The recoil ejection of O from the surface of initially bare TiN(100), then modified (N replaced by O: 8.4 per nm²) (O recoil perpendicular to and away from the surface, site 0.18 Å below the outermost atom, 5 O–Ti surface bonds, cell area 0.71 nm², 0 K) was studied in r2SCAN meta-GGA, where its mean length of its O-Ti bonds to the surface (before the kick) equals 2.14 Å, its Bader charge of the kicked O (before the kick) equals -1.43 e and its mean Bader charge of the Ti bonded to it (before the kick) equals 1.65 e.